With r2SCAN+rVV10, we obtain for KMo2Br7 (Pmmn) a magnetic moment of 0.0 Bohr magnetons per atom.

Calculations on CsCo4S4 (Cmmm) with r2SCAN meta-GGA yield a magnetic moment of 0.6 Bohr magnetons per atom.